[PBE+D3] 3C-gallium monophosphide, (110) slab, slab thickness = 15.4 Å (remark: doubtful: it includes the strain energy of another functional's geometry): surface energy = 0.97 J/m2 [experiment: surface energy 1.9 J/m² (zinc-blende, (110) face)]
[DFT-LDA] HfZrC₂ (R3̄m), (112̄0) slab, slab thickness = 8.3 Å (remark: doubtful: it includes the strain energy of another functional's geometry): surface energy = 3.92 J/m2
[DFT (PBEsol)] ZnGePAs (R3m), (112̄0) slab, slab thickness = 7.8 Å: surface energy = 0.71 J/m2
[DFT (PBEsol)] Cu₂InAlO₄ (P3̄m1), (101̄0) slab, slab thickness = 13.3 Å: surface energy = 0.48 J/m2
[MACE-MPA-0 (machine-learned potential)] MgNiO₂ (R3̄m), (112̄0) slab, slab thickness = 7.5 Å: surface energy = 1.95 J/m2
[optB88-vdW] B1 zirconium(III) nitride, (110) slab, slab thickness = 6.5 Å (remark: doubtful: it includes the strain energy of another functional's geometry): surface energy = 2.98 J/m2
[DFT (PBEsol)] Fe₂Co₂PtNi (Amm2), (010) slab, slab thickness = 3.6 Å: surface energy = 2.66 J/m2
[r2SCAN+D3(BJ)-ATM] ZrAgZnC2 (I-4m2), (100) surface, 4.1 Å film: surface energy = 1.08 J/m2
[DFT (PBEsol)] lithium bismuthate (R3̄c), (112̄0) slab, slab thickness = 10.8 Å: surface energy = 1.15 J/m2
[rev-vdW-DF2] GaAlNAs (P3m1), (112̄0) slab, slab thickness = 3.6 Å: surface energy = 0.27 J/m2
[SevenNet-l3i5 (machine-learned potential)] Ni₆SiSe₂ (I4mm), (100) slab, slab thickness = 7.1 Å: surface energy = 0.99 J/m2
[PET-MAD-S 1.6 (machine-learned potential)] BeGeAs₂ (R3m), (112̄0) slab, slab thickness = 3.9 Å: surface energy = 0.68 J/m2
[DFT (PBE)] RuCuAl₄ (P4/mmm), (101) slab, slab thickness = 13.4 Å (remark: doubtful: it includes the strain energy of another functional's geometry): surface energy = 1.20 J/m2
[PET-OMat-S (machine-learned potential)] AgSn2 (Fm-3m), (111) surface, 11.8 Å film: surface energy = 0.34 J/m2
[DFT (PBEsol)] CdZnPF (P6̄m2), (112̄0) slab, slab thickness = 4.0 Å: surface energy = 0.45 J/m2
[DFT (PBE)] beta-elemental tin, (001) slab, slab thickness = 12.9 Å: surface energy = 0.36 J/m2 [experiment: Sn (I41/amd): mean surface energy 0.68 J/m² (solid at melting point)]
[DFT (PBEsol)] Ti₂NbCN₂ (Imm2), (010) slab, slab thickness = 8.6 Å: surface energy = 1.66 J/m2
[DFT (PBE)] CaTiO₂Te (P3m1), (112̄0) slab, slab thickness = 5.5 Å: surface energy = 0.31 J/m2
[PET-OMat-S (machine-learned potential)] AgTaS₃ (Cmcm), (110) slab, slab thickness = 9.9 Å: surface energy = 0.71 J/m2
[optB88-vdW] SrPd2As2 (I4/mmm), (100) surface, 6.5 Å film: surface energy = 0.93 J/m2
[DFT (PBE)] YSc₄N₅ (C2/m), (100) slab, slab thickness = 4.7 Å: surface energy = 3.04 J/m2
[DFT (PBE)] Ni₂GaSb (Pmn2₁), (100) slab, slab thickness = 5.5 Å (remark: doubtful: it includes the strain energy of another functional's geometry): surface energy = 1.10 J/m2
[DFT (PBE)] TaNbO₅ (Pmn2₁), (100) slab, slab thickness = 3.9 Å: surface energy = 0.52 J/m2
[DFT (PBE)] Mg₃Zn₂O₅ (C2/m), (100) slab, slab thickness = 4.4 Å: surface energy = 2.33 J/m2